r2SCAN+rVV10 shifted to the HSE06 gap predicts that EuICl in Pnma, #62 has a direct absorption onset at α = 1 μm⁻¹ of 3.28 eV, a theoretical excess of the optical onset over the energy gap of 0.17 eV, a direct absorption onset at α = 10 μm⁻¹ of 4.12 eV, a direct optical absorption coefficient α at λ = 589 nm of 0.00 per μm and an ideal solar cell efficiency for a 0.5 μm thick absorber with direct absorption only of 2.2 %.
r²SCAN gives Re$_2$SbO$_6$ in C2/c, #15 an occupation n_2p per O atom of 4.9 and a DOS-weighted average of E − E$_F$ over occupied O 2p states of -5.68 eV.
r²SCAN gives Ag$_2$Ga$_2$GeO$_6$ in C2/m, #12 an elastic stiffness C46 of 1.2 GPa.
r2SCAN+U+rVV10 gives CsTlFe$_2$I$_8$ in P$\bar{3}$, #147 an EFG V$_{zz}$ (Cs) of 0.39 ×10²¹ V/m², a quadrupole asymmetry parameter for cesium of 0.40, a Cs quadrupolar coupling magnitude of 0.032 MHz, a highest pure quadrupole resonance frequency of cesium of 0.007 MHz, an EFG V$_{zz}$ (Tl) of -3.78 ×10²¹ V/m² and a quadrupole asymmetry parameter for thallium of 0.05.
r2SCAN+rVV10 gives C$_{11}$H$_9$Br$_3$Cu$_2$N$_2$O$_2$ in P$\bar{1}$, #2 a mean atomic volume of 12 A^3/atom.
HSE gives Ca$_3$NbO$_6$ in P2$_1$/c, #14 a theoretical minimum direct band gap of 0.16 eV.
r²SCAN gives Ca$_4$RhGa in C2/c, #15 (remark: metallic, and in good metals electrons carry most of the heat) a Pugh's ratio B/G of 2.32, a longitudinal sound velocity of 3.86 km/s, a shear sound velocity of 2.02 km/s, an average elastic wave velocity v$_m$ of 2.26 km/s, a Debye temperature of 220 K and a minimal lattice thermal conductivity (k$_{min}$) of 0.47 W/(m K).
HSE gives ZnGeSe$_2$ in P3m1, #156 a theoretical energy band gap of 1.6 eV.
r²SCAN gives YAgZn in P6$_3$/mmc, #194 an average imaginary part of the interband relative permittivity (800–2500 nm) of 35.
HSE gives MnBPO$_4$(OH)$_2$ in P3$_1$21, #152 a max. abs. magnetic moment per Mn atom (within atomic spheres) of 4.33 Bohr magnetons.
r²SCAN gives Mn$_2$Pd$_2$Pt in Immm, #71 a density of states at the Fermi energy including spin-orbit interaction of 0.42 per eV per atom.
r²SCAN gives UTa$_2$O$_8$ in C2/m, #12 an effective mass of electrons of 47.00 m0.
r²SCAN predicts that GdZnSn$_2$ in P4/nmm, #129 has a Zn quadrupolar coupling magnitude of 4.87 MHz and a highest pure quadrupole resonance frequency of zinc of 1.46 MHz.
r²SCAN predicts that ZrV$_4$S$_8$ in P6$_3$/mmc, #194 has a formation energy relative to the convex hull of 106 meV atom⁻¹, an E$_{coh}$ per atom of 4.95 eV atom⁻¹ and a mass density of 3.96 g/cc.
r2SCAN+rVV10 predicts that K2FeGeTe4 in I-42m has an occupation n_3p per K atom of 6.0, a barycentre of the filled part of the K 3p band referenced to the valence band edge E$_v$ of -14.53 eV, an occupation n_3d per Fe atom of 6.4, a barycentre of the filled part of the Fe 3d band referenced to the valence band edge E$_v$ of -3.33 eV, an occupation n_4s per Ge atom of 1.5 and a barycentre of the filled part of the Ge 4s band referenced to the valence band edge E$_v$ of -9.26 eV.
r²SCAN predicts that BiSc$_6$Se$_4$ in Cmcm, #63 has a formation energy per atom of -1.5 eV atom⁻¹.